{"formula": "decomposition of adsorbed IrCl to Ir and Cl adatoms on Ir(111) precovered with 9.7 × 10¹⁴ O atoms/cm²", "case": "surface cell area 1.03 nm²", "xc": "rev-vdW-DF2", "remark": "the barrier may be too high, as the path starts above the reactants' lowest state; the saddle has no imaginary mode on a rigid slab; the layer rearranges into a higher form than its reference, and a lower one may exist; the search may have missed a lower arrangement of the layer", "stretched Ir-Cl bond length in the TS geometry (bond breaking) [Å]": 3.28, "net Bader charge on the adsorbate in the activated complex [e]": 0.26, "ΔE_ZPE‡ for the forward reaction [eV]": -0.01}
{"formula": "IrCl(CO)3* + H* -> Ir(CO)3* + HCl* on Al/Ir-terminated IrAl (110)", "xc": "rev-vdW-DF2", "remark": "an earlier saddle may be higher", "stretched Ir-Cl bond length in the TS geometry (bond breaking) [Å]": 4.31, "length of the forming Cl-H bond in the transition state [Å]": 1.33, "magnitude of the imaginary vibrational wavenumber at the saddle point, slab kept rigid [cm-1]": 24, "net Bader charge on the adsorbate in the activated complex [e]": -0.88, "ΔE_ZPE‡ for the forward reaction [eV]": -0.01}
{"formula": "elementary step *IrCl(CO)3 + *H → *Ir(CO)3 + *HCl on the Si-terminated (011) surface of IrSi (b < a < c setting)", "xc": "rev-vdW-DF2", "remark": "the barrier may be too low, as DFT didn't follow the whole path; a much lower path may exist", "stretched Ir-Cl bond length in the TS geometry (bond breaking) [Å]": 2.99, "length of the forming Cl-H bond in the transition state [Å]": 1.53, "magnitude of the imaginary vibrational wavenumber at the saddle point, slab kept rigid [cm-1]": 248, "net Bader charge on the adsorbate in the activated complex [e]": -0.42, "ΔE_ZPE‡ for the forward reaction [eV]": -0.10}